Simulation summary

DFT (r2SCAN) gives orthorhombic Ti₂B₃ in Cmcm a bulk modulus of 240 GPa.